DFT results

## clean In0.5Ga0.5As(110), Si atom (in Cl5Si2; bonded to 2 Cl and Si, and to As of the surface) of reacted Si2Cl6 (split into Cl5Si2 (on As) and Cl (on Ga)), coverage 0.69 per nm²
r2SCAN+rVV10 results
remark: the alloy is an ordered stand-in; other products may be lower
shortest bond length Si-Cl: 2.04 Å
longest bond length Si-Cl: 2.08 Å
bond length Si-Si: 2.37 Å
bond length Si-As (to the surface): 2.30 Å
height above the adsorbate-free surface's top heavy atom: 1.6 Å